r2SCAN+rVV10 with HSE06 band edges predicts that an O_i center in monoclinic Bi2 O4 Sr1 (space group C2/m) has an unpaired electron number in the q = +2 state of 0.00, an unpaired electron number in the q = 0 state of 0.00, an unpaired electron number in the q = -1 state of 1 and an unpaired electron number in the q = -2 state of 0.00. r2SCAN with HSE06 band edges gives a C_O center in triclinic La2 O7 Si2 (space group P1) (Wyck. 1a, frac. coords. 0.56 0.63 0.11) an unpaired electron number in the q = +4 state of 0.00, an unpaired electron number in the q = +2 state of 0.00, an unpaired electron number in the q = +1 state of 1, an unpaired electron number in the q = 0 state of 0.00, an unpaired electron number in the q = -1 state of 1 and an unpaired electron number in the q = -2 state of 0.00.